DFT results

compound; symmetry; theory; compression modulus [GPa]
Ta₂WCo₉; P3̄m1; EAM (force field); 215
Sr₅N₂Se₂; C2/m; PET-MAD-S 1.6 (machine-learned potential); 47
W₂IrPt; P4/mmm; PBEsol; 344
Sc₂GeO₅; I4₁/amd; PBEsol; 160
Al₂B₄As₃PSb₂; Cm; HSE06; 103
SrAs2Se4; P1; PBEsol; 19
FeCo₄; P6̄m2; SevenNet-0 (machine-learned potential); 154
VNi₂Zn; P4/mmm; PET-OMat-S (machine-learned potential); 168
Nb3VN5; Cm; PET-MAD-S 1.6 (machine-learned potential); 224
LaYSn2; Pm; PBEsol; 67
InGa₄NAs₄; R3m; PBEsol; 76
La₆GeSe₅; C2/m; PBEsol; 73
LaIrCoO₆; P312; CHGNet 0.3.0 (machine-learned potential); 83
NaLiMnI₂Br₂; C2; r2SCAN; 9
PbSn₂SSe₂; Fmmm; r2SCAN; 54
PdNiCu4; P4/mmm; PET-OMat-S (machine-learned potential); 158